When PdNiIn2Bi in P3m1, no. 156 is calculated with GGA-PBEsol, the density of states within about 0.4 eV of the Fermi energy is 0.496 states/eV per atom.
We ran GGA-PBEsol on TiIrAu in C2/m, no. 12 and found that its density of states within about 0.4 eV of the Fermi energy is 0.608 states/eV per atom.
When In4Ga2P3Sb3 in P1 is calculated with LDA, the density of states within about 0.4 eV of the Fermi energy is 0.082 states/eV per atom.
When a neutral Ir vacancy (site 2 of 7) in Fe3Ir13 in Amm2, no. 38 (32 atoms per supercell) is calculated with GGA-PBEsol, the density of states within about 0.4 eV of the Fermi energy is 1.072 states/eV per atom, the spin polarization near EF is 0.77 % and the maximum local spin moment is 2.260 μB.
We ran r²SCAN on Ca substituting for Ba in trigonal BaSi2 (5.56% Ca-doped) and found that its density of states within about 0.4 eV of the Fermi energy is 0.286 states/eV per atom.
When In substituting for Ru in RuN2 in Pnnm, no. 58 (1-in-8 replacement) is calculated with GGA-PBEsol, the density of states within about 0.4 eV of the Fermi energy is 0.367 states/eV per atom.
We ran SG4 on HfNi2Si2 in I4/mmm, no. 139 and found that its density of states within about 0.4 eV of the Fermi energy is 0.560 states/eV per atom.
When Pd substituting for Pt in PtAg3 in P-6m2, no. 187 (1-in-9 replacement) is calculated with HSE, the density of states within about 0.4 eV of the Fermi energy is 0.278 states/eV per atom.
When Pd8InGa2 in Immm, no. 71 is calculated with optPBE-vdW, the density of states within about 0.4 eV of the Fermi energy is 0.412 states/eV per atom.
When Sn substituting for Pt in fluorite-type PtIn2 (6.25% Sn-doped) is calculated with GGA-PBEsol (remark: doubtful), the density of states within about 0.4 eV of the Fermi energy is 0.354 states/eV per atom.
When a neutral Ga-on-La antisite in La2AuGa7 in P-4m2 (30-atom cell) is calculated with r2SCAN+SOC, the density of states within about 0.4 eV of the Fermi energy is 0.295 states/eV per atom.
We ran HSE on Pd3InSn2 in Cmcm, no. 63 and found that its density of states within about 0.4 eV of the Fermi energy is 0.386 states/eV per atom.